Computed values

1. MgCdSe$_2$ (space group Amm2, no. 38), +1% biaxial strain in the (100) plane: HSE unit cell dimension a 4.405 Å, lattice parameter b 9.009 Å, unit-cell parameter c 11.92 Å, mass per unit volume 4.139 g/cc, average nearest-neighbor distance ⟨d$_{NN}$⟩ 2.602 Å, minimum first-shell distance around Cd 2.653 Å
2. CaHfN$_2$O$_8$ (space group P$\bar{3}$, no. 147): r²SCAN unit cell dimension a 4.590 Å, unit-cell parameter c 7.103 Å, mass per unit volume 4.799 g/cc, average nearest-neighbor distance ⟨d$_{NN}$⟩ 1.529 Å